Sc6CP2 (10-2) surface in P2_1/c by PBEsol → γ_surf 1.46 J/m^2
AgGaSeS (101) surface in I2_12_12_1 by r2SCAN → γ_surf 0.42 J/m^2